{"compound": "amorphous In-Ga-Zn oxide (In:Ga:Zn = 2:3:1)", "system": "O atom (of a hydroxyl; neighbours Ga at 1.95 Å (which has 5 O), In at 2.18 Å (6 O), In at 2.51 Å (5 O); H at 0.982 Å; 0.98 Å from the defect) at interstitial H (charge -1; as a hydroxyl; nearest metals Ga at 2.5 Å, In at 2.6 Å, In at 2.7 Å, In at 3.0 Å and In at 3.2 Å)", "method": "r2SCAN meta-GGA", "remark": "such values missed their lab check; a learned potential made the glass; it may ionize in a larger cell; metals trap two of the electrons, and in HSE06 such forms are almost never as stable as charge +1; the sign means little, as η is near 1", "quadrupole coupling C_Q of ¹⁷O [MHz]": 5.84, "field-gradient asymmetry η": 0.96}
{"compound": "aqueous cleavage of the Si-Si bond of SiH(OSiH3)2-SiH3 (a cluster model of silicon's native oxide) by HF with H3O⁺", "system": "reactants plus 3 explicit H2O, preformed etchant complex conc. 1 M, associative mechanism", "method": "LC-ωPBE-D3(BJ)/SMD//B3LYP-D4", "remark": "this method missed its lab check", "Gibbs energy barrier at 25 °C (largest rise from the reactants or any minimum reached first) [kJ/mol]": 134.1, "log10 of the Eyring rate per bond in s⁻¹ (25 °C, 1 mol/L of preassociated etchant)": -10.7}
{"compound": "gaseous InH(NMe3)", "system": "name: hydrido(trimethylamine)indium", "method": "binary-encounter-Bethe (BEB) theory on Hartree-Fock orbitals with an ωB97M-V threshold", "remark": "this method missed its lab check", "peak total electron-impact ionization cross section [Å²]": 15.4}
{"compound": "hexagonal La2O3", "space_group": "P-3m1", "system": "Sr on La's site next to a vacancy of O, charge +1, on the O site with 4 La at 2.37 to 2.45 Å, atom: O with 6 La at 2.51 to 2.83 Å, 5.0 Å from the defect", "method": "PBEsol ΔSCF on r2SCAN geometries", "remark": "such values missed their lab check", "core-level O 1s binding-energy shift (relative to the same site in the perfect crystal) [eV]": 0.24, "core-level O 1s binding-energy shift (relative to the mean over O's sites in the perfect crystal) [eV]": -0.01}
{"compound": "elementary step *Al(C2H5)(acac) → *Al(C2H5) + *acac on the Al/Ru termination of RuAl(110)", "system": "acac: acetylacetonate", "method": "rev-vdW-DF2", "remark": "this method missed its lab check; DFT didn't follow the whole path", "activation barrier from the adsorbed reactant [eV]": 0.87}
{"compound": "antiparallel bilayer of GaSe-type AlS on HfS2 with its upper layer shifted 5/6 of the cell's long diagonal from AbC CbbC stacking", "system": "letters read from the bottom, capitals for anions, all layers strained to one lattice, AbC AccA stacking at 1/3", "method": "r2SCAN+rVV10", "remark": "not checked against measurements", "energy relative to AbC AccA stacking [meV per unit cell]": 41.54, "interlayer spacing between the facing atomic planes [Å]": 3.482, "electrostatic potential step (vacuum above minus below) [mV]": 88.5}
{"compound": "surface step AlCl3* + NiCl2* → AlCl4* + NiCl* on the aluminum-terminated (10-11) face of Ni2Al3", "method": "harmonic transition-state theory on RPBE//rev-vdW-DF2", "log10 of the forward rate constant in s⁻¹ (200 °C, per site at unit coverages)": -1.9, "log10 of the forward rate constant in s⁻¹ (300 °C, per site at unit coverages)": 0.6, "log10 of the forward rate constant in s⁻¹ (400 °C, per site at unit coverages)": 2.3, "log10 of the backward rate constant in s⁻¹ (300 °C, per site at unit coverages)": 6.5}
{"compound": "the reaction Al(dmap)(CH3)2* → Al(CH3)2* + dmap* on Al/Cu-terminated θ-CuAl2(101)", "system": "dmap: 1-dimethylamino-2-propoxide", "method": "harmonic transition-state theory on RPBE//rev-vdW-DF2", "remark": "DFT didn't follow the whole path", "log10 of the forward rate constant in s⁻¹ (200 °C)": 3.2, "log10 of the forward rate constant in s⁻¹ (300 °C)": 4.8, "log10 of the forward rate constant in s⁻¹ (400 °C)": 6.0, "log10 of the backward rate constant in s⁻¹ (300 °C, per site at unit coverages)": 6.0, "log10 of the reaction probability per collision from the gas (300 °C)": -12.1}
{"compound": "monoclinic cobalt monogermanide", "space_group": "C2/m, No. 12", "system": "(101) single crystal, in-plane transport perpendicular to [010], fully diffuse surface scattering (p = 0)", "method": "r2SCAN + a Boltzmann size-effect model", "remark": "not checked against measurements; its bulk resistivity comes from a calculation that missed its lab check", "square-wire resistivity at 295 K (5 nm wide) [μΩ cm]": 138, "square-wire resistivity at 295 K (10 nm wide) [μΩ cm]": 91.7, "square-wire resistivity at 295 K (20 nm wide) [μΩ cm]": 68.6}
{"compound": "monoclinic zirconia", "space_group": "P2_1/c, No. 14", "system": "Si_Zr–Ga_Zr complex, charge -1, C1 symmetry, local vibrational mode: the 3rd highest of 3", "method": "r2SCAN meta-GGA", "remark": "its lab check passed, but had no case like this; may lie within the host's longitudinal optical band", "isotope shift of the harmonic wavenumber (³⁰Si in place of ²⁸Si at the defect's Si) [cm-1]": -8.3}
{"compound": "clean Ru(0001) surface", "system": "one impact of a neutral 5 eV H atom, normal incidence, impact parameter 0.77 Å to a topmost Ru and 1.30 Å to a second Ru 2.0 Å below the top, T = 0 K, at maximum force on the projectile", "method": "RPBE on r2SCAN geometries", "remark": "not checked against measurements; one trajectory, not a mean; leaves out the loss to the electrons, which may be larger", "potential energy (relative to the slab at rest and the projectile far away) [eV]": 2.41}
{"compound": "polar orthorhombic (Pca21) Hf0.5Zr0.5O2 with Ge on 6.25% of the cation sites and Ce on 6.25% of the cation sites", "system": "cell relaxed to zero stress, single Hf14Zr14Ge2Ce2O64 SQS, lowest-energy polarization inversion path found with no imposed uniformity, 32 f.u.", "method": "r2SCAN+rVV10", "remark": "not checked against measurements; the path passes a structure below both polar states; its saddle is one of uniform reversal", "switching barrier [meV per formula unit]": 6.5}
{"compound": "reaction MoO2F2 + (CH3)3CNH2 → MoO2((CH3)3CNH)F + HF in the gas phase", "method": "transition-state theory with Eckart tunneling on ωB97M-V//ωB97X-D3(BJ)", "remark": "this method missed its lab check on rates", "log10 of the rate constant in cm³ molecule⁻¹ s⁻¹ (100 °C, high-pressure limit)": -18.6, "log10 of the rate constant in cm³ molecule⁻¹ s⁻¹ (200 °C, high-pressure limit)": -17.9, "log10 of the rate constant in cm³ molecule⁻¹ s⁻¹ (300 °C, high-pressure limit)": -17.5, "log10 of the rate constant in cm³ molecule⁻¹ s⁻¹ (400 °C, high-pressure limit)": -17.1}
{"compound": "aqueous cleavage of the Si-H bond of Si(OSiH3)3-H (a cluster model of silicon's native oxide) by water (helped by ethylenediamine)", "system": "microsolvated by 3 extra waters, 1 mol/L etchant, associative route", "method": "ωB97M-V/SMD//B3LYP-D4", "remark": "this method missed its lab check", "electronic energy of the first transition state relative to the separated reactants (Si-O forms and H transfer) [kJ/mol]": -18.0, "electronic energy of the second transition state relative to the separated reactants (Si-H breaks and 2 H transfers) [kJ/mol]": 5.8}
{"compound": "reaction Co(iPr-dad)2* → Co(iPr-dad)* + iPr-dad* on Co/Si-terminated CoSi(100) precovered with 0.6 iPr-dad per nm²", "system": "1.56 nm² cell, iPr-dad: 1,4-diisopropyl-1,4-diazabutadiene", "method": "harmonic transition-state theory on optB88-vdW//rev-vdW-DF2", "remark": "the same calculation in rev-vdW-DF2 missed its lab check on clean surfaces' barriers; close to its periodic image, so may depend on the cell's size; a lower path may have been missed; only an estimate, as no saddle converged; may be too fast, as any rise to the separated fragments isn't counted", "log10 of the forward rate constant in s⁻¹ (200 °C)": -8.3, "log10 of the forward rate constant in s⁻¹ (300 °C)": -4.8, "log10 of the forward rate constant in s⁻¹ (400 °C)": -2.3}
{"compound": "TiAlN2", "space_group": "I41/amd", "system": "Ir on Ti's site, an ordered alloy", "method": "RPBE on r2SCAN geometries", "remark": "not checked against measurements", "solution energy (against bulk Ir and bulk Ti) [eV]": 5.42}